crystal & symmetry & system & method & median free path (heat carriers) [nm] & median speed (heat carriers) [km/s] & median lifetime (heat carriers) [ps] \\
\hline
CaFeSn₂O₆ & P4₂/nmc & T = 600 K & r2SCAN+U & 11 & 3.5 & 3.5 \\
GaAl₃O₆ & P-1 & T = 300 K & r²SCAN & 98 & 4.7 & 16 \\
olivine-type CaMgGeO₄ & - & T = 300 K & r²SCAN & 44 & 3.5 & 11 \\
Cs₂CoO₃ & Cmce & T = 300 K & r2SCAN+U & 17 & 1.6 & 9.0 \\
NaNbSe₂ & P6₃/mmc & T = 600 K & r²SCAN & 12 & 2.4 & 6.0 \\
Ca₃B₂N₄ & Pnnm & T = 300 K & r²SCAN & 10 & 3.6 & 2.8 \\
Ca₃Mg₂Cu₂Sb₄ & P-3m1 & T = 300 K & r2SCAN+rVV10 & 23 & 2.3 & 11 \\
EuCuTeO₆ & P-31c & T = 300 K & r²SCAN & 39 & 2.7 & 14 \\
MgMn(SeO₄)₂ & I-4m2 & T = 300 K & r2SCAN+U & 3.5 & 2.4 & 1.2 \\
MgIn₂Te₄ & I-4 & T = 300 K & r2SCAN+rVV10 & 62 & 1.5 & 38 \\
Ga₂AlCrO₆ & R3 & T = 600 K & r2SCAN+U & 31 & 4.5 & 5.8 \\
warwickite-type MgGaO(BO₃) & - & T = 300 K & r²SCAN & 36 & 3.8 & 7.8 \\
TaS₄ & C2/c & T = 600 K & r2SCAN+rVV10 & 28 & 3.1 & 9.0 \\
InSbSe & Cm & T = 300 K & r2SCAN+rVV10 & 37 & 1.4 & 26 \\
CuScOTe & P4/nmm & at 300 K & r²SCAN & 2.5 & 2.6 & 0.85 \\
CdInPS & R3m & T = 300 K & r2SCAN+rVV10 & 160 & 2.1 & 76 \\
Sr₂WN₃ & P-1 & T = 300 K & r²SCAN & 26 & 2.4 & 9.4 \\
MnAl₁₂ & Im-3 & T = 300 K & r²SCAN & 12 & 3.5 & 3.6 \\
AlWO₄ & C2/m & T = 300 K & r2SCAN+U & 71 & 4.0 & 17 \\
CaY₃Mn₄O₁₂ & Pm & T = 300 K & r2SCAN+U & 25 & 3.5 & 6.4 \\
ZrRuIrGa & F-43m & T = 300 K & r²SCAN & 34 & 2.5 & 13 \\
Ba2OTe & Cmcm & at 300 K & r2SCAN+rVV10 & 8.6 & 1.7 & 5.8 \\
Na₂Cu₂Si₄O₁₁ & P-1 & T = 600 K & r²SCAN & 2.3 & 2.8 & 0.76 \\
cubic ZrN & - & T = 300 K & r²SCAN & 310 & 3.8 & 71 \\
GaSbO₄ & Cmmm & T = 300 K & r²SCAN & 62 & 4.1 & 14 \\
CsDyCdTe₃ & Cmcm & T = 300 K & r2SCAN+rVV10 & 16 & 1.3 & 12 \\
NiCrTiS4 & Imma & at 600 K & r²SCAN & 32 & 3.1 & 9.4 \\
BaGa₄O₇ & Pmn2₁ & T = 600 K & r²SCAN & 1.4 & 1.8 & 1.0 \\
Ca₂ZnHfS₅ & Cmc2₁ & T = 300 K & r²SCAN & 10 & 2.0 & 5.4 \\
RhSnTe & P2₁/c & T = 600 K & r²SCAN & 37 & 2.2 & 15 \\
NdYb3S6 & P21/m & at 600 K & r2SCAN+rVV10 & 17 & 2.0 & 8.3 \\
YMnTeO₆ & C2/c & T = 300 K & r2SCAN+U & 36 & 3.3 & 10 \\